DFT results

r²SCAN gives CuZnGaS3 in C2221, no. 20 (temperature: 300, carriers: electrons, doping: 19) a μ_e (AMSET, 300 K, second-best axis) of 415 cm2/V·s, a relative contribution of polar optical phonons to electron scattering in the pure crystal at room temperature of 94 %, a polar optical phonon scattering rate of electrons in the pure crystal at room temperature of 20.1 per ps, an AMSET-calculated mobility at room temperature for an electron concentration of 10¹⁹ cm⁻³ of 256 cm2/V·s, an electron conductivity σ_n at room temperature (10¹⁹ electrons/cm³, AMSET) of 409 S/cm and a maximum n-type power factor along the best axis at room temperature (AMSET) of 6.2 μW/(cm K²).